crystal, space group, method, remark, ΔE_mix vs. C2/m Pb₅SeTe₄ and C2/m Sn₅SeTe₄ [meV/atom]
Sn₃Pb₂SeTe₄, C2/m, optB88-vdW, doubtful: it includes the strain energy of another functional's geometry, 2.381